Simulation summary

PBE+U predicts that Ba3Ti4Mn2O15 (C2/m, no. 12) has a lattice constant a of 16.88 angstrom, a lattice parameter b of 3.920 angstrom, a lattice constant c of 9.631 angstrom and a ∠(a, c) of the conventional cell of 103.1 degrees.
As measured, unstrained MoN (phase not stated) has a density of 9180 kg/m³. DFT (PBEsol) predicts that δ2-MoN (uniaxial strain ε = -0.75% along [1-100]) has a lattice constant a of 2.814 angstrom, a lattice constant c of 5.645 angstrom, a crystallographic density Dx of 9.391 g/cm^3, a nearest-neighbor distance averaged over all atoms of 2.153 angstrom, a min. Mo–1NN distance of 2.153 angstrom and a distance from Mo to its farthest first-shell neighbor of 2.156 angstrom.
DFT (PBEsol) predicts that CuCo5S8 (F-43m, no. 216) ((111) plane strained biaxially by +0.5%) has a lattice constant a of 9.247 angstrom, a crystallographic density Dx of 5.164 g/cm^3, a nearest-neighbor distance averaged over all atoms of 2.172 angstrom, a min. Cu–1NN distance of 2.200 angstrom, a distance from Cu to its farthest first-shell neighbor of 2.203 angstrom and a strain component in the direction normal to (111) of -0.548 %.
PBE+U gives Na7Mn5O12 (C2, no. 5) a lattice constant a of 5.561 angstrom, a lattice parameter b of 9.502 angstrom, a lattice constant c of 10.35 angstrom and a ∠(a, c) of the conventional cell of 102.8 degrees.